Calculations on a (001)-oriented film of cesium sodium zinc sulfide CsNaZnS2 (film thickness ~8 Å, plane indexed on the ordered lattice) with PBEsol+D3(BJ) yield an electron affinity of 2.29 eV. With HSE, we obtain for a Pb(Ti) center in ilmenite-type zinc metatitanate (R-3) (site fraction 1/8) a substitution energy of 8.12 eV. With GGA-PBEsol, we obtain for a (110) slab of Sc-V-Ru compound Sc3VRu4 (P4/mmm) (8.8 Å thick) a work function of 4.23 eV. With HSE, we obtain for a neutral Si(Pd) center in titanium palladium silicide Ti2PdSi2 (C2/m) (simulation box of 30 atoms) a density of states within about 0.4 eV of the Fermi level of 0.426 states/eV per atom. Calculations on Ag2 Ba2 Co1 O2 Se2 (I4/mmm) with LDA yield a magnetic moment of 0.26 μB per atom. With HSE, we obtain for a neutral O(i) center in iron bismuth oxide FeBiO4 (Cmmm) (simulation box of 24 atoms) (remark: doubtful: the cells may be in different spin or electronic states, so their differences needn't come from the stated change) a net spin moment of the cell of 15.27 μB. Calculations on a Pt(Ru) center (next to 5 Ni, 3 Ru and 6 Si) in ruthenium nickel silicide RuNiSi (P3m1) (16.7% Pt doping) with r²SCAN yield a density of states within about 0.4 eV of the Fermi level of 0.558 states/eV per atom. Calculations on the Pd-Ga compound Pd2Ga3 (C2/m) with r²SCAN yield a lattice constant a of 7.366 Å, a lattice constant b of 4.257 Å, a lattice constant c of 5.180 Å, a density of 8.629 g/cm³, a mean distance to the nearest neighbour of 2.534 Å and a mean distance from Ga to its 6 nearest neighbours of 2.646 Å. Calculations on the strontium iridium germanide Sr2IrGe (Amm2) with MACE-MPA-0 (machine-learned potential) (remark: without LO-TO splitting) yield a highest zone-center phonon of 206 cm⁻¹. Calculations on suredaite (PbSnS3) with HSE yield a calculated smallest direct gap of 1.513 eV. In experiments on it, the band gap is 1.05 eV (orthorhombic). With rev-vdW-DF2, we obtain for a Ge(Ga) center in magnesium platinum gallium oxide Mg2PtGaO6 (R3) (site fraction 1/4) (remark: doubtful: it includes the strain energy of another functional's geometry) a substitution energy of -0.25 eV. With GGA-PBEsol, we obtain for the hafnium silicide Hf3Si2 (P4/mbm) a density of states within about 0.4 eV of the Fermi level of 0.663 states/eV per atom. Calculations on the cobalt silicide Co3Si (Pmmn) with r2SCAN+rVV10 yield a formation energy of -0.19 eV per atom. Calculations on the scandium titanium nitride Sc5Ti3N8 (R-3m) with BEEF-vdW yield a density of states within about 0.4 eV of the Fermi level of 0.273 states/eV per atom. With GGA-PBEsol, we obtain for a (100) slab of calcium silver gallium sulfide CaAg2GaS4 (I-42m) (13.6 Å thick) a work function of 6.16 eV. Calculations on a Cl(S) center (4-fold site) in V3S4 (trivanadium tetrasulfide) (P63/m) (12.5% Cl doping) with GGA-PBEsol yield a density of states within about 0.4 eV of the Fermi level of 0.521 states/eV per atom. Calculations on the (100) Al1 N1 O1 Zn1 surface (Pca21) (5.5 Å thick) with HSEsol yield an electron affinity of 2.86 eV. Calculations on an Y(Sr) center (site 2 of 4) in ordered Sr0.7Ca0.3 (P-1) (site fraction 1/21) with HSE yield a density of states within about 0.4 eV of the Fermi level of 0.999 states/eV per atom. With MACE-MPA-0 (machine-learned potential), we obtain for a neutral Cd vacancy (next to 3 O and 1 S) in Cd2OS (P3m1) (36-atom cell, from the pure elements) a formation energy of 2.45 eV. Calculations on BaSn2Te3 (P-1) with r²SCAN (remark: doubtful: it includes the strain energy of another functional's geometry) yield a formation energy of -0.81 eV per atom. With r²SCAN, we obtain for a Pd(In) center in antiperovskite Sc3InN (14.3% Pd doping) a density of states within about 0.4 eV of the Fermi level of 0.416 states/eV per atom. With LDA, we obtain for a (010)-oriented film of Co-Pt-Ni-Al compound Co2Pt2NiAl (thickness: approx. 7 Å, indexing: ordered cell, substitution: Ru for outermost Al) a work function of 5.16 eV. With Stillinger-Weber (force field), we obtain for ordered Cd0.25Hg0.75S0.5Te0.5 (Amm2) a shear modulus (Hill average) of 18.72 GPa, a Young's modulus (Hill average) of 49.97 GPa, a Poisson's ratio (Hill average) of 0.335, a longitudinal speed of sound in a polycrystal of 3.198 km/s, a transverse speed of sound in a polycrystal of 1.593 km/s and an elastic Debye temperature of 173.0 K. With r²SCAN, we obtain for a (11-20) slab of Cs-Rb-Hg-Bi compound Cs2Rb2HgBi2 (R-3m) (15.9 Å thick) a surface energy of 0.21 J/m².